Calculated properties

[HSE06] alpha-aluminium oxide, substitutional Be impurity at the Al site (BeAl), charge +1, spin 1, about C1 symmetry, nucleus: O with 3 Al at 1.89 to 1.98 Å, with the most spin, mean of 2 alike: ¹⁷O HFC principal value A_ii (lowest in magnitude) = 33.0 MHz, ¹⁷O principal hyperfine coupling constant (middle by magnitude) = 34.7 MHz, principal component of A(¹⁷O) with the largest absolute value = -146 MHz, core contribution to the ¹⁷O Fermi contact term = 50.8 MHz
[HSE06] hafnium zirconate (space group Pc, #7), complex of a substitutional Ga impurity at the Hf site and a vacancy on the O sublattice (GaHf–VO), polar orthorhombic phase, Hf and Zr in alternate (001) planes, charge -2, spin 1/2, on the O site with 2 Hf and 1 Zr at a mean 2.11 Å, about C1 symmetry, nucleus: O with 2 Hf at 2.11 to 2.25 Å and 2 Zr at 2.16 to 2.20 Å, 2.2 Å from the atom with the most spin: ¹⁷O HFC principal value A_ii (lowest in magnitude) = -2.50 MHz, ¹⁷O principal hyperfine coupling constant (middle by magnitude) = -3.02 MHz, principal component of A(¹⁷O) with the largest absolute value = -18.7 MHz, core contribution to the ¹⁷O Fermi contact term = 3.54 MHz
[HSE06] monoclinic ZrO2 (space group P21/c), N on O's site next to Ta on Zr's site, charge +1, spin 1/2, on the O site with 3 Zr at a mean 2.09 Å, about C1 symmetry, nucleus: O with 1 Ta at 2.20 Å and 3 Zr at 2.20 to 2.30 Å, 2.84 Å from the atom with the most spin (remark: this charge is never the stable one): ¹⁷O HFC principal value A_ii (lowest in magnitude) = -4.71 MHz, ¹⁷O principal hyperfine coupling constant (middle by magnitude) = -4.81 MHz, principal component of A(¹⁷O) with the largest absolute value = -16.2 MHz, core contribution to the ¹⁷O Fermi contact term = 2.89 MHz
[HSE06] m-hafnium dioxide, complex of a substitutional Ca impurity at the Hf site and a substitutional Ta impurity at the Hf site (CaHf–TaHf), charge 0, spin 1/2, about C1 symmetry, nucleus: O with 2 Hf at 2.04 to 2.11 Å, 1 O at 2.12 Å and 1 Ca at 2.35 Å, with the most spin (remark: this charge is never the stable one): ¹⁷O HFC principal value A_ii (lowest in magnitude) = 48.4 MHz, ¹⁷O principal hyperfine coupling constant (middle by magnitude) = 50.2 MHz, principal component of A(¹⁷O) with the largest absolute value = -239 MHz, core contribution to the ¹⁷O Fermi contact term = 82.6 MHz